Computed values

Ag2PbGeO4 (P-3m1, No. 164), at 4 GPa
functional: DFT (LDA)
DOS near EF (about ±0.2 eV): 0.359 states/eV per atom

TiTa2Nb2N5 (C2/m, No. 12), +3% biaxial strain in the (010) plane, other dimensions held
functional: DFT (PBE)
DOS near EF (about ±0.2 eV): 0.372 states/eV per atom

hexagonal tantalum diboride, +1.12% shear strain between [11-20] and [1-100]
functional: DFT (PBEsol)
DOS near EF (about ±0.2 eV): 0.340 states/eV per atom
average vF: 8.595 10⁵ m/s

SrNbPS6 (P312, No. 149)
functional: DFT (PBEsol)
remark: doubtful
DOS near EF (about ±0.2 eV): 0.137 states/eV per atom

LaInN2 (P4/mmm, No. 123)
functional: vdW-DF-cx
DOS near EF (about ±0.2 eV): 0.352 states/eV per atom
average vF: 3.000 10⁵ m/s

B2 GdCu
functional: DFT (PBEsol)
DOS near EF (about ±0.2 eV): 0.850 states/eV per atom
average vF: 4.436 10⁵ m/s
spin polarization around the Fermi energy: 2.02 %
highest spin moment of any atom: 6.827 Bohr magnetons

ordered W0.5Mo0.5Te2, sheet
functional: PW91
DOS near EF (about ±0.2 eV): 0.169 states/eV per atom

Ti3NbN4 (Cmmm, No. 65)
functional: optB88-vdW
DOS near EF (about ±0.2 eV): 0.426 states/eV per atom